* L12 Al3Sc(111) / 4 atomic planes of bcc Ta(110) / L12 Al3Sc(111) junction, layers named in order from the bottom, domain matching 4:15:4 in surface cells, strain within 4%, close-packed rows offset in azimuth by 22° then 22° relative to the preceding layer, two leads crystallographically aligned: PBEsol + Landauer transport (remark: the same calculation in r2SCAN missed its lab check on sharp joins of pure metals; an idealized interface) specific resistance 2.41 fΩ m², mean electron reflection probability 57.2 %, Landauer conductance per area 0.2373 ×10¹⁵ S/m²
* K interstitial in a-Na2Si2O5, +1 charge state, average over supercells: DD-PBE0 on r²SCAN geometries (remark: not checked against measurements; a learned potential made the glass) barrier to migrate 10 Å from its lowest site 1.03 eV
* amorphous InGaZnO4 of low density (5.53 g/cm³), Zn atom (neighbours O at 1.94, 1.99, 2.04 and 2.35 Å; nearest metal Ga at 2.96 Å; 6.34 Å from the defect) at an O vacancy holding one H (charge 0; as H on metal; the missing O was bonded to 1 In, 2 Ga and 1 Zn; nearest metals Ga at 1.8 Å, In at 2.5 Å, Ga at 2.6 Å, Zn at 2.6 Å and Zn at 3.3 Å): LAK on r²SCAN geometries (remark: a learned potential made the glass; it may ionize in a larger cell; this form is never the stable one in HSE06) net s spin on the atom (in its PAW sphere) 0.004 electrons, net p spin on the atom (in its PAW sphere) 0.000 electrons, net d spin on the atom (in its PAW sphere) 0.001 electrons
* ReO2F2 + F⁻ channel of DEA to gaseous ReO2F3: PBE0-D3(BJ)//ωB97X-D3(BJ) (remark: not checked against measurements) thermochemical threshold energy at 0 K 0.83 eV